DFT results

When the (Hᵢ–Si_Al) defect complex in alpha-Al₂O₃ (charge -1, spin 1/2, about C3 symmetry, nucleus: Al with 6 O at 1.88 to 1.96 Å, 3.1 Å from the atom with the most spin) is calculated with r²SCAN on HSE06 geometries (remark: the isotropic part lacks core polarization), the a_iso(²⁷Al) is -6.14 MHz and the ²⁷Al anisotropic hyperfine constant b (A∥ = a + 2b) is 0.74 MHz.